## α-Al2O3, Na replacing Al, charge 0, spin 1, about C1 symmetry, nucleus: Al with 6 O at 1.83 to 2.00 Å, 1.86 Å from the atom with the most spin, mean of 2 alike
DD-PBE0 on HSE06 geometries results
remark: the isotropic part lacks core polarization
²⁷Al Fermi contact coupling A_iso: -8.63 MHz
²⁷Al anisotropic hyperfine constant b (A∥ = a + 2b): 0.51 MHz

## wurtzite AlN [P63mc], Sc on Al's site next to Y on Al's site, charge -1, spin 1/2, about C1 symmetry, nucleus: Al with 4 N at 1.87 to 1.90 Å, 5.31 Å from the atom with the most spin
PBEsol on HSE06 geometries results
remark: the isotropic part lacks core polarization
²⁷Al Fermi contact coupling A_iso: 31.8 MHz
²⁷Al anisotropic hyperfine constant b (A∥ = a + 2b): 0.86 MHz